Calculated properties

* Ga1 O3 Sc1 in R3m, no. 160, temperature: 300: DFT (r2SCAN) lattice thermal conductivity in its best direction at 300 K by the Boltzmann equation in r2SCAN 15.26 W/(m K), mean lattice thermal conductivity with one isotope of each element at 300 K by the Boltzmann equation in r2SCAN 13.92 W/(m K), share of the heat-carrying phonons' scattering that is by four-phonon collisions at 300 K by the Boltzmann equation in r2SCAN 7 %, free path beyond which half of the heat is carried at 300 K by the Boltzmann equation in r2SCAN 49.8 nm